Within r2SCAN meta-GGA, In3Pt2NiY3 (space group P-62m) is found to have a minimum Ni–In interatomic distance of 2.66 angstrom, a minimum Pt–In interatomic distance of 2.93 angstrom and a minimum Y–Pt interatomic distance of 2.97 angstrom.

BaRbPS4 (space group Pnma) was studied in r2SCAN+rVV10, where its minimum P–S interatomic distance equals 2.04 angstrom, its minimum Ba–S interatomic distance equals 3.13 angstrom and its minimum Rb–S interatomic distance equals 3.43 angstrom.

Within r2SCAN meta-GGA, Hf3Fe4Ge4 (space group Immm) is found to have a minimum Fe–Ge interatomic distance of 2.40 angstrom and a minimum Hf–Ge interatomic distance of 2.80 angstrom.

BaBS3 (space group P1) was studied in r2SCAN+rVV10, where its minimum B–S interatomic distance equals 1.77 angstrom, its nearest-neighbour spacing d(S–S) equals 2.08 angstrom and its minimum Ba–S interatomic distance equals 3.05 angstrom.

Within r2SCAN+rVV10, SnSrRbSe3 (space group Cmcm) is found to have a minimum Sn–Se interatomic distance of 2.58 angstrom, a minimum Sr–Se interatomic distance of 3.09 angstrom and a minimum Rb–Se interatomic distance of 3.60 angstrom.

Within r2SCAN+rVV10, ZrMn2Tl3Se6 (space group C2/m) is found to have a minimum Mn–Se interatomic distance of 2.68 angstrom, a minimum Zr–Se interatomic distance of 2.70 angstrom and a minimum Tl–Se interatomic distance of 3.20 angstrom.

Within r2SCAN meta-GGA, ZnRhY (space group P-62m) is found to have a minimum Rh–Zn interatomic distance of 2.60 angstrom and a minimum Y–Rh interatomic distance of 2.89 angstrom.

SnSc6Te5 (space group C2/m) was studied in r2SCAN+rVV10, where its minimum Sc–Sn interatomic distance equals 2.84 angstrom and its minimum Sc–Te interatomic distance equals 2.93 angstrom.

GaTaZr (space group Ima2) was studied in r2SCAN meta-GGA, where its nearest-neighbour spacing d(Ga–Ga) equals 2.61 angstrom, its minimum Ta–Ga interatomic distance equals 2.75 angstrom and its minimum Zr–Ga interatomic distance equals 2.78 angstrom.

Within r2SCAN meta-GGA, Pd2AgO4 (space group Fd-3m) is found to have a minimum Pd–O interatomic distance of 2.07 angstrom and a minimum Ag–O interatomic distance of 2.24 angstrom.

Within r2SCAN meta-GGA, YLa3N4 (space group P2/c) is found to have a minimum Y–N interatomic distance of 2.50 angstrom and a minimum La–N interatomic distance of 2.57 angstrom.

Au5Ni (space group Amm2) was studied in r2SCAN meta-GGA, where its minimum Ni–Au interatomic distance equals 2.71 angstrom and its nearest-neighbour spacing d(Au–Au) equals 2.77 angstrom.